[r2SCAN meta-GGA] hexagonal ordered CoGa0.5Al0.5 (P-6m2, hexagonal): heat of formation = -0.16 eV/atom
[r²SCAN, Reuss's bound at 300 K] Sc3Ni5Cu7Cd3 (P3m1): Reuss bulk modulus K_R at 300 K (r2SCAN) = 129.6 GPa
[r2SCAN meta-GGA] Ta5B4 (P6/mmm), no spin: mass density = 14.60 g/cc, cohesive energy per atom = 7.93 eV/atom, density of states at the Fermi level = 0.219 per eV per atom
[diffusion Monte Carlo on cohesion (with LDA's fixed nodes)] K2NiF4-type Ba2ZrO4: atomisation energy per atom calculated with diffusion QMC = 6.42 eV/atom
[r2SCAN meta-GGA] orthorhombic WNiCu2 (Pmc2_1, orthorhombic): magnetic moment per atom = 0.00 μB per atom
[r2SCAN meta-GGA] orthorhombic La5Mn3N8 (Pmmm, orthorhombic): r2SCAN saturation magnetization μ_0M_s = 0.00 T
[r²SCAN+rVV10] trigonal CuPt3CrS5 (P3m1, trigonal): heat of formation = -0.34 eV/atom
[r2SCAN meta-GGA] tau4-FeAl3Si2(010) surface (Pbcn, orthorhombic), non-spin-polarized: surface energy = 1.50 J m-2